DFT results

Crystal; Symmetry; Method; Remark; Result
stannite-type CuZn2GaSe4; -; AMSET without the carriers' screening of phonons (r2SCAN's bands fitted to HSE06's, with spin-orbit coupling); -; "n-type Seebeck coefficient S (10¹⁹ cm⁻³, 900 K, AMSET) -193 μV/K; 1/τ_POP (electrons, pure crystal, 900 K) 78.5 per ps; POP share of the total electron scattering rate at 900 K (pure crystal) 93 %; n-type electrical conductivity from AMSET at a carrier density of 10¹⁹ cm⁻³ and T = 900 K 164 S/cm"
InAsSe; Pnma; HSE06+D3; relaxed again to a volume 9% smaller than its try's; "highest Γ-point phonon frequency without LO–TO splitting (HSE06) 273 1/cm; HSE06 differential Raman cross section per unit volume of the most intense peak above 50 cm⁻¹ 14337.7 10⁻⁹ per cm and steradian; integrated intensity of the strongest Raman mode normalized to the total spectral area, calculated with HSE06 30 %; HSE06 Raman efficiency summed over all non-longitudinal modes above 50 cm⁻¹ 47591.5 10⁻⁹ per cm and steradian"
In4SnBi4; I4/m; r2SCAN+rVV10, from the optical spectrum; -; free-carrier plasma frequency ωp 6.25 eV
antiperovskite Er3TlC; -; PBEsol; -; E_f -0.6 eV/atom
beta-Gd2B4O9(10-1); -; r2SCAN; -; γ_surf 0.8 J m⁻²
Lu6TeO12; R-3; r2SCAN; -; E_f -3.4 eV/atom
Zr6PdBi2; P-62m; r2SCAN; -; net magnetic moment μ 0.0 Bohr magnetons per atom
NaInCl3; P-31m; r2SCAN+rVV10; -; "pressure dependence of the mean index of refraction d⟨n⟩/dP 22.50 10⁻³ per GPa; maximum acousto-optic figure of merit M2 for longitudinal waves 17.40 10⁻¹⁵ s³/kg; maximum Brillouin figure of merit n⁷p²/(ρv) 276.6 10⁻⁹ m² s/kg"